WC run on Mg2 S3 Se1 Zn2 (P3m1) finished: atomic volume = 22.2 Å³ per atom
PW91 run on B1 In1 N1 P1 (P3m1), (11-20) face, 6.8-Å-thick slab (remark: doubtful: it includes the strain energy of another functional's geometry) finished: surface energy per unit area = 0.68 J m⁻²
HSE03 run on ordered Sc₀.₅Ga₀.₅N (R-3m), (10-10) face, 5.4-Å-thick slab (remark: doubtful: the cells may differ in a second way, such as a distortion that only some of them made, so their differences needn't come from the stated change) finished: calculated band gap = 1.50 eV
HSE06@PBE run on A-type Y₂O₃ (P-3m1), (0001) face, 11.8-Å-thick slab finished: calculated min. direct gap = 5.828 eV; vs expt.: bulk Y2O3 (cubic, Ia-3): band gap = 5.6 eV
rev-vdW-DF2 run on Bi1 Sb1 Sn1 Te4 (R3m) finished: E_f = -0.22 eV/atom
PBE0@PBE run on CdBiO2Cl (P21/m), sheet, 1 layer finished: calculated min. direct gap = 5.095 eV
PBEsol run on cubic InN, (110) face, 7.1-Å-thick slab finished: nearest-neighbor distance averaged over all atoms = 2.099 Å, separation of the film's two opposite outermost atomic planes = 5.380 Å, shortest interatomic distance d_min = 2.057 Å
PBE run on Al1 Au2 Mg1 (P6₃/mmc), (10-10) face, 7.6-Å-thick slab (remark: doubtful) finished: density of states N(E) averaged over approximately E_F ± 0.2 eV = 0.386 states/eV per atom
PBEsol run on Mg1 O3 Si1 (R3c), (11-20) face, 4.8-Å-thick slab finished: calculated min. direct gap = 3.331 eV; vs expt.: bulk Mg1 O3 Si1 (enstatite, Pbca): band gap = 8.8 eV (300 K, normal-incidence specular reflectance)
PBEsol run on Al2 O5 Zr1 (Cmcm) finished: calculated band gap = 4.75 eV
PBE run on SrAg2AlSb (I4mm), (100) surface, 6.7 Å film (remark: doubtful) finished: density of states N(E) averaged over approximately E_F ± 0.2 eV = 0.363 states/eV per atom
r2SCAN+rVV10 run on Bi4Se3Te3 (Cm), Ge substituting for Bi (site 3 of 4), 1 in 12 (remark: doubtful: the moment doesn't fit the electron count, so bands are partly filled on this k-mesh) finished: total magnetization of the cell = 0.778 μB, largest single-site spin moment (m_max) = 0.086 μB
PBEsol run on ordered Hf₀.₅Zr₀.₅Si (Pmc2₁), (010) face, 10.6-Å-thick slab finished: vacuum work function = 3.93 eV
PBEsol run on SnGe3 (Cm), neutral Ge vacancy (site 8 of 9), 24-atom cell, Sn-rich finished: defect formation enthalpy ΔH_f = 2.02 eV
PBE run on ordered Hf₀.₅Zr₀.₅O₂ (I-4m2) finished: ε(0) = 14.9; vs expt.: Hf0.5Zr0.5O2 (alloy): static permittivity = 61 (10 nm film, 1 kHz, zero bias, oxygen-deficient (0.1 s ozone dose), mixed orthorhombic/tetragonal, small-signal capacitance)
PBEsol run on C1 Ge3 (Cm), Al at the Ge position (site 7 of 9), 11.1% Al-doped finished: calculated E_gap (HOMO-LUMO) = 0.000 eV
PBEsol run on Al1 Ga1 In2 P4 (P3m1), neutral missing P atom (next to 3 Al and 1 In), 32-atom supercell, elemental reference states finished: defect formation enthalpy ΔH_f = 3.42 eV
PET-OMat-S (machine-learned potential) run on As3 Ga1 In3 P1 (Pmm2), neutral missing In atom (next to 4 As), 32-atom supercell, elemental reference states finished: defect formation enthalpy ΔH_f = 2.92 eV
r2SCAN run on Au1 Cu1 Sn2 (P3m1), neutral antisite Cu on the Sn sublattice (site 4 of 6), 36-atom simulation cell finished: mean outward relaxation of the nearest neighbours around the defect = -0.055 Å, displacement d_max of the most displaced host atom = 0.111 Å
PBE run on Fe2 Ga1 N3 (Imm2), (010) face, 9.4-Å-thick slab (remark: doubtful) finished: surface energy per unit area = 1.42 J m⁻²
PBE run on Co1 Fe1 (Cmmm), (010) face, 4.0-Å-thick slab finished: surface energy per unit area = 2.19 J m⁻²
r2SCAN run on FePI (Pmn21), neutral P vacancy, 24-atom cell, from the pure elements (remark: doubtful: it includes the strain energy of another functional's geometry) finished: defect formation enthalpy ΔH_f = 2.07 eV
PBE run on ordered Sn₀.₅Ge₀.₂₅Si₀.₂₅ (P3m1) finished: density of states N(E) averaged over approximately E_F ± 0.2 eV = 0.246 states/eV per atom, average Fermi velocity = 4.471 10⁵ m/s, isotropic shear modulus μ (Hill approximation) = 21.70 GPa, E_Hill = 56.40 GPa, C11 = 69.87 GPa, C12 = 34.42 GPa
PBEsol run on ordered Sn₀.₅Ge₀.₅O₂ (Cmmm) finished: atomic volume = 10.8 Å³ per atom
PBEsol run on MoPt (Pmma), (001) surface, 9.8 Å film finished: density of states N(E) averaged over approximately E_F ± 0.2 eV = 0.949 states/eV per atom
PBEsol run on CsSrBrCl2 (P4mm) finished: atomic volume = 37.7 Å³ per atom
PBEsol run on C4 Nb1 Zr3 (R-3m), N at the C position (next to 6 Zr), substitution level 1/16 finished: density of states N(E) averaged over approximately E_F ± 0.4 eV = 0.246 states/eV per atom
PW91 run on Al2Cl5F, sheet finished: conduction band minimum below the vacuum level = 2.26 eV
PBEsol run on WCu5 (P6322), (10-10) surface, 11.6 Å film finished: surface energy per unit area = 2.38 J m⁻²
PBE run on ScAlN2 (P-4m2) finished: mean electronic dielectric constant ε_∞ = 5.919, direction-averaged n(0) = 2.433, birefringence n_∥ − n_⊥ relative to the optic axis = 0.039
PBEsol run on In3GaSbP3 (R3m), Sn substituting for Ga, 1 in 4 (remark: doubtful: it includes the strain energy of another functional's geometry) finished: substitution energy E_sub = 0.95 eV
PBEsol run on β-tin Si (I41/amd), (001) surface, 12.4 Å film finished: nearest-neighbor distance averaged over all atoms = 2.444 Å, separation of the film's two opposite outermost atomic planes = 11.82 Å, shortest interatomic distance d_min = 2.402 Å